Computed values

Task: estimate the r²SCAN result for Cr on a lattice site (CrMo) in bcc Mo.
Answer: local moment on the solute 1.1 μB and change in the total moment from the defect 0.6 μB

Q: What does PBEsol give for a Mn–vacancy defect pair (MnAu–VAu) in Au [Fm-3m] (ground-state configuration along the migration path)?
A: The local moment on the solute is 4.0 μB and the change in the total moment from the defect is 4.7 μB.

Q: What does PBEsol give for Hf on a lattice site (HfCo) in hcp Co [P63/mmc]?
A: The local moment on the solute is -0.3 μB and the change in the total moment from the defect is -4.8 μB.

Q: What does PBEsol give for Cr on a lattice site (CrRu) in hcp Ru [P63/mmc]?
A: The local moment on the solute is 0.0 μB and the change in the total moment from the defect is 0.0 μB.

Q: What does PBEsol give for Cr on a lattice site (CrIr) in fcc Ir?
A: The local moment on the solute is 0.0 μB and the change in the total moment from the defect is 0.0 μB.

Task: estimate the PBEsol result for Mn on a lattice site (MnAl) in fcc Al.
Answer: local moment on the solute 1.9 μB and change in the total moment from the defect 1.8 μB

Task: estimate the r²SCAN result for Cr on Ni's site next to a vacancy of Ni in MnP-type NiSi [Pnma] (in the lowest form on its migration path) (remark: not checked against measurements).
Answer: local moment on the solute 1.9 μB and change in the total moment from the defect 2.1 μB

Task: estimate the RPBE result for Mn on a lattice site (MnCu) in fcc Cu.
Answer: local moment on the solute 3.7 μB and change in the total moment from the defect 4.1 μB

Q: What does RPBE give for vanadium on a lattice site in face-centered cubic Ag?
A: The local moment on the solute is 2.9 μB and the change in the total moment from the defect is 3.5 μB.

Q: What does RPBE give for a Cu–vacancy defect pair (CuTi–VTi) in hcp Ti (ground-state configuration along the migration path)?
A: The local moment on the solute is 0.0 μB and the change in the total moment from the defect is 0.0 μB.

Q: What does PBEsol give for Ta on a lattice site (TaNi) in Ni [Fm-3m]?
A: The local moment on the solute is -0.2 μB and the change in the total moment from the defect is -5.0 μB.

Task: estimate the RPBE result for Zr on a lattice site (ZrFe) in bcc Fe.
Answer: local moment on the solute -0.4 μB and change in the total moment from the defect -3.4 μB